| crystal | system | functional | remark | quadrupole coupling C_Q of ⁷¹Ga [MHz] |
|---|---|---|---|---|
| a-In-Ga-O (cation ratio In:Ga = 1:5) | Ga atom (bonded to 4 O at 1.82 to 1.91 Å), pristine structure from quench run 6 | HSE06 on r²SCAN geometries | such values missed their lab check; a learned potential made the glass | -10.6 |